DFT results

compound & symmetry & case & theory & remark & result & observed \\
\hline
monoclinic NaSbO$_{2}$ & C2/c & - & MACE-MPA-0 (machine-learned potential) & - & Voigt–Reuss–Hill shear modulus 18.91 GPa; Hill Young's modulus E$_{H}$ 48.45 GPa; maximum zone-centre phonon frequency ω$_{max}$ of the modelled cell 560.7 cm^-1; VRH Poisson's ratio 0.281; polycrystalline P-wave velocity 3.688 km s⁻¹; transverse sound velocity v$_{t}$ of the polycrystalline aggregate 2.036 km s⁻¹ & - \\
Ni3Sn3Bi & Cm & (010) surface, 4.1 Å film & r²SCAN+rVV10 & - & E$_{vac}$ − E$_{F}$ 4.45 eV & - \\
ZrGa3 & I4/mmm & - & r²SCAN+rVV10 & doubtful: it includes the strain energy of another functional's geometry & heat of formation -0.54 eV per atom & - \\
monoclinic ordered PdTe$_{0.5}$Se$_{1.5}$ & P2$_{1}$ & sheet, 2-layer-thick film & HSEsol & - & computed minimum direct energy gap 1.502 eV & - \\
Pt4SSe7 & Pm & - & rev-vdW-DF2 & - & density of states within about 0.4 eV of the Fermi energy 0.289 states/eV per atom & - \\
monoclinic TaNbAs$_{2}$Sb$_{2}$ & Cm & - & GGA-PBEsol & doubtful: the average over energy may be far from the value at the Fermi level itself, and can even change the other way & density of states within about 0.4 eV of the Fermi energy 0.195 states/eV per atom & - \\
TiPtSe2Te2 & Pm & sheet, 1 layer & optB88-vdW & - & density of states within about 0.2 eV of the Fermi energy 0.307 states/eV per atom & - \\
tetragonal Si$_{2}$GeC & P-4m2 & - & r²SCAN & doubtful: the cell and its end members may not have kept one structure & energy relative to the composition-weighted average of SiGe and SiC in their F-43m forms 455.1 meV atom⁻¹ & - \\
rhombohedral ordered Mg$_{2}$Si$_{0.5}$Ge$_{0.5}$ & R-3m & neutral Si-site vacancy, in-plane biaxial strain of +1.6%, (0001) orientation (pseudocubic {111}), 24-atom simulation cell, elemental phases as reference & PET-OMat-S (machine-learned potential) & - & E$_{form}$ 1.82 eV & - \\
hexagonal WMoS$_{2}$Te$_{2}$ & P-6m2 & neutral interstitial Cu atom, 24-atom supercell, referenced to the pure elements & LDA & doubtful: it includes the strain energy of another functional's geometry & E$_{form}$ 1.28 eV & - \\
rhombohedral Sb$_{2}$S$_{3}$ & R-3m & - & PBEsol+D3(BJ) & doubtful: it includes the strain energy of another functional's geometry & heat of formation -0.37 eV per atom & Sb2S3 (Pnma): formation enthalpy -157.7 kJ/mol (298 K) \\
trigonal ordered GaTe$_{0.25}$Se$_{0.75}$ & P3m1 & - & PBE+D3(BJ) & - & heat of formation -0.48 eV per atom & - \\